Computed values

r2SCAN+rVV10 gives SrCrMn2F8 [Cmmm] (remark: not the ground state) a CBM effective mass of 0.58 m₀.
BLYP gives MgPb2Sn2Se5 [Imm2] (remark: doubtful: the gap is so narrow that the bands may be inverted) a CBM effective mass of 0.19 m₀.
GGA-PBEsol predicts that chalcopyrite CdSiAs2 [I-42d] has a CBM effective mass of 0.05 m₀.
BEEF-vdW predicts that ordered Mg0.25Cd0.25Zn0.5Te [R3m] has a CBM effective mass of 0.09 m₀.
HISS+SOC gives IrBiS [Pca21] a CBM effective mass of 0.74 m₀.
r²SCAN gives NaBaHgBi [F-43m] a CBM effective mass of 0.19 m₀.
mBJ gives Pb2ZrSnO6 [R3] a CBM effective mass of 0.41 m₀.
HSE03 predicts that a sheet of ZrSnPtS6 [Cm] (1 layer thick) has a CBM effective mass of 0.85 m₀.
WC gives Cs2Na3Br5 [C2/m] a CBM effective mass of 0.35 m₀.
r²SCAN predicts that Zn4SSeTe2 [I-42m] has a CBM effective mass of 0.14 m₀.
GGA-PBEsol gives ordered Mg0.4Zn0.6S0.2Se0.8 [P1] a CBM effective mass of 0.15 m₀.
GAM gives ordered RbKAgAs0.75P0.25 [Cm] a CBM effective mass of 0.25 m₀.